| crystal | symmetry | system | theory | remark | theoretical decrease in band gap [eV] | ΔE$_v$ relative to the perfect crystal [eV] | ΔE$_c$ relative to the perfect crystal (positive = higher in energy) [eV] |
|---|---|---|---|---|---|---|---|
| SiC | No. 216 | (111) CTB, a rotation twin, repeated every 35 Å | DFT (r2SCAN) | not checked against measurements; a shift away from the gap comes only from the repetition; not converged with the faults' spacing | -0.050 | 0.018 | 0.067 |